Relaxed structures from a DFT study of these cases:
- MoO2Cl2 adsorbed on a full inhibitor layer of butanethiol (bound by BuSH + OH* → C4H9S* + H2O; 3.8 per nm²) on hydroxylated monoclinic HfO2(-111), with 2.3 terminal OH and 2.3 bridging OH per nm²
- the reaction MoO2Cl2 → MoO2Cl* + Cl* at a full inhibitor layer of butanethiol (bound by BuSH + OH* → C4H9S* + H2O; 3.8 per nm²) on hydroxylated monoclinic HfO2(-111), with 2.3 terminal OH and 2.3 bridging OH per nm²
- the reaction O-H* + MoO2Cl2 → O-MoO2Cl* + HCl at a full inhibitor layer of butanethiol (bound by BuSH + OH* → C4H9S* + H2O; 3.8 per nm²) on hydroxylated monoclinic HfO2(-111), with 2.3 terminal OH and 2.3 bridging OH per nm²
- the reaction [C4H9S]* + MoO2Cl2 → Cl* + [C4H9S]MoO2Cl at a full inhibitor layer of butanethiol (bound by BuSH + OH* → C4H9S* + H2O; 3.8 per nm²) on hydroxylated monoclinic HfO2(-111), with 2.3 terminal OH and 2.3 bridging OH per nm²
- MoO2Cl2 adsorbed on a full inhibitor layer of butanethiol (bound by BuSH + OH* → C4H9S* + H2O; 3.8 per nm²), less one molecule per cell, on hydroxylated monoclinic HfO2(-111), with 2.3 terminal OH and 2.3 bridging OH per nm²
- the reaction [C4H9S]* + MoO2Cl2 → Cl* + [C4H9S]MoO2Cl* at a full inhibitor layer of butanethiol (bound by BuSH + OH* → C4H9S* + H2O; 3.8 per nm²), less one molecule per cell, on hydroxylated monoclinic HfO2(-111), with 2.3 terminal OH and 2.3 bridging OH per nm²
- the reaction O-H* + MoO2Cl2 → O-MoO2Cl* + HCl at a full inhibitor layer of butanethiol (bound by BuSH + OH* → C4H9S* + H2O; 3.8 per nm²), less one molecule per cell, on hydroxylated monoclinic HfO2(-111), with 2.3 terminal OH and 2.3 bridging OH per nm²
- the reaction MoO2Cl2 → MoO2Cl* + Cl* at a full inhibitor layer of butanethiol (bound by BuSH + OH* → C4H9S* + H2O; 3.8 per nm²), less one molecule per cell, on hydroxylated monoclinic HfO2(-111), with 2.3 terminal OH and 2.3 bridging OH per nm²

They can include metastable forms and reference structures, such as a clean host or a free molecule. Learned potentials proposed many of the starting structures, and made any amorphous part.

A slab (C20ClH51Hf36MoO75S5), relaxed in r2SCAN+rVV10 with the first 45 atoms held:
189
Lattice="11.8704 0 0 -4.9449 11.0328 0 0 0 30" pbc="T T F"
H 5.751 0.775 6.004
H 0.148 4.439 6
H 6.411 8.122 6.001
O 6.536 0.742 6.556
O 0.933 4.409 6.553
O 7.196 8.091 6.554
H 7.313 2.317 6.789
H 1.708 5.995 6.787
H -3.897 9.674 6.787
O 7.827 3.063 7.194
O 2.221 6.74 7.193
O -3.384 10.418 7.194
O 10.59 0.437 7.717
O 4.985 4.115 7.717
O -0.62 7.793 7.717
O 4.18 0.523 7.891
O -1.425 4.201 7.891
O 4.84 7.878 7.891
O 1.743 1.992 8.309
Hf 9.5 2.307 8.263
O 8.008 5.67 8.308
Hf 3.895 5.984 8.263
O 2.403 9.348 8.307
Hf -1.71 9.662 8.263
Hf 6.26 0.164 8.485
O 8.253 0.694 8.528
Hf 3.756 2.563 8.468
Hf 0.655 3.841 8.484
O 2.648 4.372 8.528
Hf -1.849 6.241 8.467
Hf 6.92 7.519 8.484
O -2.957 8.05 8.527
Hf 4.416 9.918 8.467
Hf 0.508 0.409 8.787
Hf 6.774 4.087 8.787
Hf 1.168 7.764 8.787
O 5.817 2.115 9.188
O 0.213 5.793 9.187
O 6.478 9.47 9.187
O -0.555 2.245 9.378
O 5.71 5.923 9.378
O 0.105 9.6 9.378
O 8.502 3.201 9.729
O 2.897 6.879 9.728
O -2.708 10.556 9.728
O 3.705 2.787 10.423
O -1.894 6.45 10.431
O 4.369 10.142 10.434
O 6.628 0.164 10.802
O 1.009 3.85 10.803
O 7.283 7.521 10.808
O 0.194 0.305 10.948
O 0.859 7.658 10.95
O 6.46 3.974 10.956
Hf 5.497 1.973 11.274
Hf -0.104 5.664 11.279
Hf 6.144 9.346 11.308
O 4.216 0.404 11.525
O 4.878 7.762 11.539
Hf -0.288 2.298 11.596
O -1.382 4.083 11.584
Hf 5.995 5.977 11.605
Hf 0.387 9.658 11.603
O 4.03 5.359 11.725
Hf 2.916 7.202 11.737
O -1.577 9.022 11.714
Hf -2.688 10.845 11.713
O 9.638 1.676 11.751
Hf 8.514 3.503 11.752
Hf 8.381 0.09 12.01
Hf 2.762 3.81 11.969
Hf -2.853 7.46 11.988
O 1.758 1.806 12.286
O 8.046 5.472 12.309
O 2.418 9.168 12.322
O 7.227 1.959 12.527
O 1.634 5.662 12.544
O -3.964 9.323 12.535
O 4.47 2.863 12.834
O -1.074 6.573 12.851
O 5.181 10.238 12.884
O 6.047 6.365 13.628
O 0.421 10.033 13.64
O -0.223 2.649 13.691
O -2.331 10.956 13.816
O 8.843 3.538 13.921
O 3.249 7.278 13.857
O 2.357 3.676 14.047
O 7.996 0.007 14.082
O -3.222 7.341 14.058
Hf 1.534 1.674 14.34
Hf 7.77 5.369 14.45
Hf 2.152 9.069 14.464
O 0.257 0.154 14.677
Hf 7.543 1.983 14.687
O 6.444 3.81 14.652
Hf 2.066 5.704 14.703
Hf -3.577 9.359 14.694
Hf 4.475 3.226 14.767
Hf -1.076 6.91 14.781
O 0.911 7.49 14.819
Hf 5.201 10.558 14.925
O 5.643 1.41 15.051
O 0.166 5.095 15.12
O 4.073 5.174 15.096
O 6.409 8.75 15.123
O -1.538 8.849 15.13
Hf -1.261 3.613 15.187
Hf 4.945 7.218 15.185
Hf -0.719 10.903 15.177
O 9.481 1.474 15.457
O 3.201 1.76 15.527
O -2.307 5.426 15.505
O 3.945 9.054 15.486
S 6.713 6.064 16.726
S 1.106 10.071 16.75
O -0.7 2.787 16.822
H -3.205 7.458 16.98
S -2.546 10.266 16.98
O 5.758 10.918 16.974
S 8.004 2.926 17.109
S 3.262 6.526 17.072
H -0.683 8.627 17.45
Mo 9.888 1.345 17.586
H 5.012 2.291 17.557
H 5.202 4.072 17.631
C 7.753 7.313 17.564
H 7.206 8.255 17.565
H 0.901 7.864 17.712
H 1.122 1.168 17.776
C 0.335 8.789 17.809
H 2.966 8.759 18.002
C 1.904 0.517 18.173
C 5.36 3.131 18.173
H 2.802 1.123 18.312
H 9.008 4.991 18.428
C 3.169 7.768 18.411
O 8.677 0.572 18.502
C 6.833 2.955 18.506
H 2.573 3.221 18.597
H -1.722 6.296 18.611
H 5.273 8.184 18.574
H 7.004 2.011 19.028
C 8.116 6.88 18.976
H 7.17 3.776 19.143
H 3.204 4.787 19.063
C 9.243 5.86 19.051
H 2.352 7.477 19.072
C 4.468 7.781 19.2
C 0.306 9.324 19.232
H -0.276 10.255 19.237
C 3.164 3.739 19.357
C 4.569 3.17 19.488
H 7.222 6.496 19.478
H 4.754 6.754 19.457
H -3.463 7.78 19.532
H 1.32 9.595 19.545
H -4.513 10.639 19.456
C -3.449 10.896 19.493
Cl 10.793 2.125 19.577
H -2.903 9.952 19.608
H 4.544 2.16 19.911
H -1.335 8.13 19.915
H 5.127 3.782 20.207
H 0.226 7.386 20.18
C -0.307 8.344 20.221
H 4.143 9.66 20.195
H 2.624 3.663 20.301
H 1.385 1.736 20.55
H -1.487 4.769 20.544
C -2.353 5.427 20.484
C 4.341 8.618 20.469
C 1.791 0.735 20.708
H 2.878 0.852 20.796
H 6.468 8.879 20.8
H 8.663 4.886 20.9
H 3.47 8.272 21.038
H -2.172 6.293 21.127
C 5.586 8.53 21.34
H 5.775 7.498 21.649
C -0.294 8.887 21.643
H -0.844 9.83 21.703
H 0.133 0.132 21.952
C 1.223 0.151 21.992
H 0.728 9.079 21.978
H -3.378 10.156 22.147
H 5.49 9.137 22.242
H -0.752 8.188 22.345
H 1.519 0.737 22.864

A slab (C20H52Hf36O73S5), relaxed in r2SCAN+rVV10 with the first 45 atoms held:
186
Lattice="11.8704 0 0 -4.9449 11.0328 0 0 0 30" pbc="T T F"
H 5.751 0.775 6.004
H 0.148 4.439 6
H 6.411 8.122 6.001
O 6.536 0.742 6.556
O 0.933 4.409 6.553
O 7.196 8.091 6.554
H 7.313 2.317 6.789
H 1.708 5.995 6.787
H -3.897 9.674 6.787
O 7.827 3.063 7.194
O 2.221 6.74 7.193
O -3.384 10.418 7.194
O 10.59 0.437 7.717
O 4.985 4.115 7.717
O -0.62 7.793 7.717
O 4.18 0.523 7.891
O -1.425 4.201 7.891
O 4.84 7.878 7.891
O 1.743 1.992 8.309
Hf 9.5 2.307 8.263
O 8.008 5.67 8.308
Hf 3.895 5.984 8.263
O 2.403 9.348 8.307
Hf -1.71 9.662 8.263
Hf 6.26 0.164 8.485
O 8.253 0.694 8.528
Hf 3.756 2.563 8.468
Hf 0.655 3.841 8.484
O 2.648 4.372 8.528
Hf -1.849 6.241 8.467
Hf 6.92 7.519 8.484
O -2.957 8.05 8.527
Hf 4.416 9.918 8.467
Hf 0.508 0.409 8.787
Hf 6.774 4.087 8.787
Hf 1.168 7.764 8.787
O 5.817 2.115 9.188
O 0.213 5.793 9.187
O 6.478 9.47 9.187
O -0.555 2.245 9.378
O 5.71 5.923 9.378
O 0.105 9.6 9.378
O 8.502 3.201 9.729
O 2.897 6.879 9.728
O -2.708 10.556 9.728
O 3.714 2.784 10.432
O -1.899 6.468 10.427
O 4.365 10.134 10.439
O 6.625 0.16 10.814
O 1.016 3.838 10.78
O 7.28 7.523 10.791
O 6.464 3.972 10.948
O 0.86 7.665 10.946
O 0.196 0.294 10.951
Hf 5.499 1.979 11.292
Hf -0.106 5.653 11.276
Hf 6.154 9.333 11.287
O -1.392 4.09 11.536
O 4.221 0.411 11.56
Hf -0.278 2.294 11.57
Hf 5.998 5.968 11.559
O 4.878 7.76 11.569
Hf 0.382 9.654 11.613
O 9.63 1.663 11.716
Hf 8.522 3.496 11.738
O 4.038 5.356 11.732
Hf 2.901 7.179 11.745
O -1.58 9.039 11.725
Hf -2.693 10.869 11.74
Hf 8.363 0.101 12.014
Hf 2.753 3.798 11.978
Hf -2.846 7.469 11.985
O 1.764 1.814 12.312
O 8.037 5.476 12.31
O 2.412 9.152 12.348
O 7.244 1.956 12.545
O 1.624 5.641 12.504
O -3.969 9.318 12.535
O -1.069 6.617 12.834
O 4.522 2.909 12.861
O 5.174 10.226 12.879
O -0.249 2.675 13.573
O 6.074 6.367 13.594
O 0.411 10.015 13.668
O 8.863 3.584 13.878
O 3.201 7.231 13.896
O -2.354 10.944 13.868
O 2.417 3.694 14.057
O -3.202 7.331 14.076
O 3.045 11.003 14.111
Hf 1.459 1.729 14.445
Hf 7.796 5.358 14.453
Hf 2.139 9.048 14.485
Hf 7.639 1.974 14.742
Hf -3.531 9.356 14.712
O 0.248 0.116 14.782
Hf 4.505 3.247 14.803
O 6.506 3.792 14.76
Hf 2.011 5.629 14.78
Hf -1.087 6.874 14.779
Hf 5.195 10.549 14.826
O 0.042 5.065 14.914
Hf 4.997 7.21 15.041
O 0.918 7.461 14.968
O 5.69 1.422 15.092
O 9.743 1.49 15.075
O 6.421 8.735 15.078
Hf -1.309 3.486 15.153
O -1.51 8.842 15.188
Hf -0.708 10.91 15.202
O 4.094 5.256 15.264
O 3.247 1.755 15.513
O 3.957 8.992 15.523
O -2.333 5.39 15.557
O 0.419 2.652 16.091
H 1.013 3.305 16.532
S 6.497 6.062 16.735
S 1.213 10.155 16.748
S 8.636 2.546 17.088
S -2.615 10.185 17.068
H 10.708 0.461 17.265
S 2.129 5.134 17.284
H 6.207 9.755 17.285
H -0.292 5.323 17.388
H 7.971 7.902 17.365
H 1.233 1.271 17.466
H -0.121 8.294 17.48
H 8.588 6.302 17.797
C 7.696 6.936 17.792
H 7.033 4.154 17.909
H 1.59 8.093 17.916
C 0.759 8.803 17.884
C 5.952 10.621 17.911
C 1.475 0.412 18.084
H 6.009 1.864 18.129
C 0.515 5.277 18.13
H 3.849 10.074 18.073
C 7.575 3.322 18.353
H 0.118 3.201 18.572
H 0.51 6.228 18.662
C 4.694 10.322 18.719
H 2.214 0.731 18.822
C -4.721 10.952 18.801
C 6.59 2.323 18.938
H 8.228 3.717 19.133
C 0.243 4.145 19.113
H -0.361 10.112 19.147
C 7.145 7.11 19.198
H 6.331 7.843 19.178
H 9.353 0.16 19.313
H -1.806 4.757 19.255
C 0.455 9.389 19.254
H 7.129 1.499 19.42
H 5.095 3.791 19.422
H 4.858 9.485 19.404
H -4.485 10.08 19.419
H -0.08 0.713 19.495
H 6.7 6.168 19.539
H 1.325 9.95 19.612
H 4.068 1.522 19.751
H 1.108 4.016 19.773
H -3.114 8.417 19.778
C 5.643 2.989 19.931
C -1.012 4.425 19.935
H -0.758 7.727 19.867
H 10.1 2.404 20.034
C 8.225 7.549 20.182
H -2.9 6.751 20.267
C 0.059 8.33 20.276
H 0.899 7.645 20.442
C 4.658 1.999 20.537
H -0.821 5.263 20.614
C 10.383 3.209 20.717
H 6.226 3.47 20.727
H 5.178 1.207 21.081
H 3.965 2.486 21.227
H 9.516 3.441 21.34
H -0.699 2.83 21.372
H 6.936 8.694 21.498
H -1.234 9.608 21.453
C 7.655 7.872 21.556
C -0.377 8.944 21.599
H 7.132 7.008 21.974
H 0.427 9.536 22.041
H -3.432 8.163 22.257
H -0.665 8.179 22.322

A slab (C20H52Hf36O73S5), relaxed in r2SCAN+rVV10 with the first 45 atoms held:
186
Lattice="11.8704 0 0 -4.9449 11.0328 0 0 0 30" pbc="T T F"
H 5.751 0.775 6.004
H 0.148 4.439 6
H 6.411 8.122 6.001
O 6.536 0.742 6.556
O 0.933 4.409 6.553
O 7.196 8.091 6.554
H 7.313 2.317 6.789
H 1.708 5.995 6.787
H -3.897 9.674 6.787
O 7.827 3.063 7.194
O 2.221 6.74 7.193
O -3.384 10.418 7.194
O 10.59 0.437 7.717
O 4.985 4.115 7.717
O -0.62 7.793 7.717
O 4.18 0.523 7.891
O -1.425 4.201 7.891
O 4.84 7.878 7.891
O 1.743 1.992 8.309
Hf 9.5 2.307 8.263
O 8.008 5.67 8.308
Hf 3.895 5.984 8.263
O 2.403 9.348 8.307
Hf -1.71 9.662 8.263
Hf 6.26 0.164 8.485
O 8.253 0.694 8.528
Hf 3.756 2.563 8.468
Hf 0.655 3.841 8.484
O 2.648 4.372 8.528
Hf -1.849 6.241 8.467
Hf 6.92 7.519 8.484
O -2.957 8.05 8.527
Hf 4.416 9.918 8.467
Hf 0.508 0.409 8.787
Hf 6.774 4.087 8.787
Hf 1.168 7.764 8.787
O 5.817 2.115 9.188
O 0.213 5.793 9.187
O 6.478 9.47 9.187
O -0.555 2.245 9.378
O 5.71 5.923 9.378
O 0.105 9.6 9.378
O 8.502 3.201 9.729
O 2.897 6.879 9.728
O -2.708 10.556 9.728
O 3.715 2.788 10.431
O -1.899 6.468 10.428
O 4.366 10.133 10.437
O 6.625 0.16 10.812
O 1.015 3.84 10.781
O 7.282 7.52 10.79
O 6.466 3.975 10.948
O 0.86 7.666 10.946
O 0.195 0.294 10.952
Hf 5.498 1.981 11.29
Hf -0.106 5.655 11.277
Hf 6.157 9.33 11.282
O -1.391 4.09 11.536
O 4.221 0.413 11.555
Hf -0.277 2.295 11.574
Hf 5.999 5.969 11.563
O 4.879 7.759 11.562
Hf 0.381 9.655 11.611
O 9.63 1.662 11.719
Hf 8.523 3.5 11.738
O 4.04 5.357 11.738
Hf 2.902 7.18 11.747
O -1.58 9.04 11.726
Hf -2.694 10.871 11.741
Hf 8.362 0.1 12.006
Hf 2.751 3.799 11.978
Hf -2.845 7.47 11.986
O 1.764 1.817 12.311
O 8.036 5.478 12.317
O 2.411 9.152 12.348
O 7.244 1.96 12.541
O 1.624 5.644 12.503
O -3.97 9.315 12.532
O -1.07 6.619 12.836
O 4.521 2.91 12.857
O 5.167 10.213 12.87
O -0.249 2.674 13.579
O 6.076 6.383 13.602
O 0.417 10.025 13.665
O 8.873 3.584 13.879
O 3.204 7.232 13.899
O -2.349 10.948 13.865
O 2.417 3.697 14.056
O -3.199 7.336 14.081
O 3.048 11.004 14.103
Hf 1.461 1.727 14.448
Hf 7.804 5.362 14.463
Hf 2.142 9.051 14.485
O 0.242 0.112 14.734
Hf 7.642 1.978 14.728
O 6.505 3.802 14.744
Hf -3.531 9.357 14.714
Hf 4.504 3.255 14.797
Hf 2.006 5.631 14.782
Hf -1.085 6.878 14.782
Hf 5.193 10.543 14.808
O 0.041 5.061 14.9
O 0.918 7.466 14.966
O 5.694 1.431 15.078
O 9.742 1.48 15.091
Hf 4.999 7.206 15.057
O 6.421 8.747 15.123
Hf -1.305 3.483 15.162
O -1.5 8.853 15.188
Hf -0.699 10.923 15.19
O 4.081 5.259 15.279
O 3.254 1.764 15.51
O 3.956 8.994 15.526
O -2.327 5.395 15.562
O 0.419 2.615 16.107
H 1.012 3.249 16.57
S 6.506 6.033 16.741
S 1.213 10.176 16.758
S -2.641 10.195 17.039
S 8.616 2.585 17.06
H 11.187 0.348 17.152
S 2.056 5.157 17.295
H -0.345 4.784 17.365
H 7.802 7.994 17.362
H -0.209 8.368 17.404
H 1.401 1.294 17.779
C 7.579 7.031 17.82
C 0.685 8.814 17.848
H 6.595 3.603 17.893
H 8.522 6.481 17.912
H 1.479 8.063 17.875
H 6.621 9.808 17.881
C 0.391 5.231 18.043
C 6.704 10.892 18.021
C 1.254 0.255 18.068
H 0.096 6.277 18.16
C 7.577 3.402 18.319
H 3.938 10.978 18.421
H 8.023 4.367 18.572
H 5.986 7.786 19.038
H 1.636 0.134 19.087
H -0.354 10.172 19.133
H -1.707 3.884 19.22
C 6.912 7.218 19.174
C 0.363 9.35 19.233
H 4.604 9.557 19.234
C 10.86 0.251 19.266
H 10.772 1.342 19.314
H 7 1.569 19.269
H 0.72 3.502 19.277
C 4.531 10.648 19.278
C 0.328 4.521 19.386
C 7.458 2.524 19.553
H 6.61 6.242 19.571
H -1.087 7.826 19.611
H -3.693 8.865 19.743
H 1.268 9.77 19.687
H 8.456 2.284 19.936
C -1.098 4.463 19.923
H -1.522 5.475 19.938
H 0.988 5.028 20.098
C -0.231 8.271 20.13
C 7.813 7.927 20.178
H 3.975 10.909 20.18
H 6.476 10.972 20.155
H 5.655 3.471 20.253
H 0.5 7.467 20.274
H -3.168 7.313 20.357
C 6.636 3.187 20.652
H 7.125 4.122 20.954
H -0.785 2.832 21.318
C -1.187 3.849 21.313
H 6.217 8.818 21.342
H -1.443 9.588 21.347
C 7.102 8.196 21.496
C -0.683 8.813 21.478
H 5.944 1.359 21.584
H 9.65 3.8 21.664
C 6.462 2.28 21.863
H -0.614 4.433 22.037
H 6.77 7.262 21.957
H 0.153 9.257 22.024
H -1.112 8.028 22.104
H 7.753 8.708 22.207
H 7.432 1.999 22.282
H 5.883 2.764 22.652

A slab (C20Cl2H52Hf36MoO75S5), relaxed in r2SCAN+rVV10 with the first 45 atoms held:
191
Lattice="11.8704 0 0 -4.9449 11.0328 0 0 0 30" pbc="T T F"
H 5.751 0.775 6.004
H 0.148 4.439 6
H 6.411 8.122 6.001
O 6.536 0.742 6.556
O 0.933 4.409 6.553
O 7.196 8.091 6.554
H 7.313 2.317 6.789
H 1.708 5.995 6.787
H -3.897 9.674 6.787
O 7.827 3.063 7.194
O 2.221 6.74 7.193
O -3.384 10.418 7.194
O 10.59 0.437 7.717
O 4.985 4.115 7.717
O -0.62 7.793 7.717
O 4.18 0.523 7.891
O -1.425 4.201 7.891
O 4.84 7.878 7.891
O 1.743 1.992 8.309
Hf 9.5 2.307 8.263
O 8.008 5.67 8.308
Hf 3.895 5.984 8.263
O 2.403 9.348 8.307
Hf -1.71 9.662 8.263
Hf 6.26 0.164 8.485
O 8.253 0.694 8.528
Hf 3.756 2.563 8.468
Hf 0.655 3.841 8.484
O 2.648 4.372 8.528
Hf -1.849 6.241 8.467
Hf 6.92 7.519 8.484
O -2.957 8.05 8.527
Hf 4.416 9.918 8.467
Hf 0.508 0.409 8.787
Hf 6.774 4.087 8.787
Hf 1.168 7.764 8.787
O 5.817 2.115 9.188
O 0.213 5.793 9.187
O 6.478 9.47 9.187
O -0.555 2.245 9.378
O 5.71 5.923 9.378
O 0.105 9.6 9.378
O 8.502 3.201 9.729
O 2.897 6.879 9.728
O -2.708 10.556 9.728
O 3.711 2.787 10.435
O -1.896 6.464 10.427
O 4.362 10.121 10.434
O 6.622 0.153 10.817
O 1.029 3.85 10.796
O 7.271 7.522 10.795
O 0.863 7.653 10.949
O 0.2 0.298 10.951
O 6.458 3.98 10.95
Hf 5.488 1.987 11.31
Hf -0.103 5.651 11.273
Hf 6.157 9.335 11.278
O -1.392 4.095 11.524
O 4.219 0.404 11.553
Hf -0.275 2.302 11.567
Hf 5.987 5.971 11.599
O 4.878 7.76 11.583
Hf 0.381 9.649 11.605
O 9.632 1.67 11.699
Hf 8.517 3.505 11.726
O 4.028 5.353 11.737
Hf 2.913 7.176 11.745
O -1.584 9.034 11.711
Hf -2.691 10.867 11.739
Hf 8.363 0.111 11.993
Hf 2.782 3.771 12.004
Hf -2.85 7.471 11.973
O 1.771 1.815 12.32
O 8.019 5.491 12.296
O 2.42 9.133 12.348
O 7.251 1.968 12.524
O -3.975 9.312 12.533
O 1.622 5.644 12.551
O -1.071 6.612 12.831
O 4.517 2.888 12.88
O 5.183 10.246 12.852
O -0.235 2.69 13.565
O 5.998 6.325 13.673
O 0.4 9.985 13.654
O 8.868 3.591 13.85
O 3.234 7.194 13.934
O -2.357 10.923 13.854
O 2.466 3.715 14.107
O -3.217 7.326 14.063
O 3.013 11.021 14.064
Hf 1.456 1.715 14.439
Hf 7.788 5.346 14.425
Hf 2.13 9.06 14.466
Hf 7.617 1.979 14.705
O 6.496 3.784 14.682
Hf 1.976 5.649 14.718
Hf -3.532 9.344 14.706
O 0.257 0.104 14.754
Hf -1.099 6.871 14.77
Hf 5.203 10.586 14.783
Hf 4.519 3.198 14.916
O 0.045 5.066 14.926
O 5.681 1.387 15.031
O 9.717 1.5 15.008
O 0.92 7.459 14.976
Hf -1.33 3.482 15.145
O 6.421 8.737 15.136
Hf 4.979 7.274 15.184
O -1.516 8.826 15.167
Hf -0.716 10.891 15.195
O 3.959 9.085 15.419
O 3.221 1.705 15.506
O -2.321 5.383 15.529
O 3.988 5.262 15.586
O 0.361 2.569 16.077
H 0.916 3.163 16.625
S 6.692 5.984 16.683
S 1.206 10.156 16.745
S 8.706 2.572 17.035
S -2.569 10.173 17.046
O 4.981 3.408 17.066
H 10.822 0.548 17.349
S 1.87 4.975 17.279
H 8.012 7.908 17.266
H 6.262 9.833 17.337
H 1.394 1.291 17.519
H 8.801 6.362 17.61
H -0.256 8.455 17.619
C 7.869 6.925 17.716
Cl 3.964 7.337 17.658
Mo 4.269 4.805 17.857
H 1.465 8.051 17.866
C 0.72 8.845 17.923
C 6.059 10.698 17.982
C 1.611 0.407 18.111
H 7.219 4.134 18.146
H -0.029 6.022 18.245
H 3.928 10.306 18.236
H -0.831 3.694 18.363
C 7.918 3.372 18.475
C 0.656 5.254 18.616
H 2.388 0.68 18.826
H 6.35 1.944 18.794
C 4.831 10.426 18.839
C -4.583 10.976 18.846
H 8.72 3.864 19.033
C -0.074 4.007 19.093
H 0.642 3.188 19.179
O 5.181 5.261 19.195
C 7.51 7.072 19.183
C 7.222 2.326 19.335
H 6.641 7.728 19.298
C 0.654 9.449 19.319
H 1.233 5.695 19.429
H 4.962 9.52 19.434
H -4.361 10.09 19.449
H -0.179 10.16 19.358
H 9.61 0.225 19.527
H 7.89 1.469 19.475
Cl 3.223 3.345 19.473
H -2.807 8.547 19.497
H 1.564 10.031 19.504
H 0.099 0.736 19.556
H 7.226 6.108 19.607
H -2.337 6.902 19.85
C -3.162 7.617 19.954
H -0.358 7.755 20.185
H 9.94 2.433 20.396
H -1.545 4.964 20.361
H 1.384 7.75 20.409
C 0.499 8.397 20.411
C -0.727 4.241 20.455
H 6.087 3.676 20.575
C 6.798 2.857 20.701
H 5.295 1.345 21.055
C -1.24 2.946 21.07
H 0.009 4.696 21.126
H 7.672 3.275 21.214
H -0.41 2.266 21.275
C -3.474 7.827 21.428
C 6.173 1.762 21.553
H 7.604 8.568 21.556
H 6.881 0.946 21.721
C 0.325 9.017 21.791
H -0.547 9.676 21.815
H 8.054 6.898 21.89
H 10.108 3.129 22.01
H -2.598 8.175 21.978
H 1.195 9.619 22.061
H 5.856 2.139 22.527
H 0.193 8.254 22.559
